{"compound": "cubic Lu₃Au₃Sb₄", "space_group": "I4̄3d", "method": "r2SCAN", "average volume per atom [Å³ per atom]": 23.5}
{"compound": "orthorhombic PtGeTe", "space_group": "Pca2₁", "method": "r2SCAN+rVV10", "average volume per atom [Å³ per atom]": 20.6}